First-principles data

When the Pd4Hf3As4(100) surface [Pm, monoclinic] is calculated with r2SCAN meta-GGA, the ΔE_ads of undissociated H2S at the r²SCAN level is -1.16 eV.

When the (100) surface of RhPd2As6 [P21/c] is calculated with r2SCAN meta-GGA, the ΔE_ads of undissociated H2S at the r²SCAN level is -0.38 eV.

When the PtNiSi3(0001) surface [P-3m1, trigonal] is calculated with r2SCAN meta-GGA, the ΔE_ads of undissociated H2S at the r²SCAN level is -0.28 eV.

We ran r2SCAN meta-GGA on the Cd2Pd5Mn(001) surface [C2/m, monoclinic] and found that its ΔE_ads of undissociated H2S at the r²SCAN level is -0.38 eV.